Computed values

HSE06 on r²SCAN geometries predicts that an O atom (bonded to 2 Ga at 1.77 to 1.78 Å) in low-density amorphous structure of InGaZnO4 at 5.53 grams per cubic centimetre (non-defective cell, melt-quench realization 7) (remark: such values missed their lab check; a learned potential made the glass) has an electric quadrupole coupling constant C_Q of the O-17 nucleus of 5.20 MHz.